DFT results

Crystal	Theory	Remark	Neutral-state formation energy with gaseous H₂ and solid selenium as the reference phases [eV]
H_Se in a penta-PdSe₂ single layer without substrate	rev-vdW-DF2	not checked against measurements	2.07